| compound | space group | method | remark | magnetic moment [μB per atom] |
|---|---|---|---|---|
| SrY4Ga5 | Cmcm | r²SCAN+rVV10 | the magnetic order is undecided | 0.07 |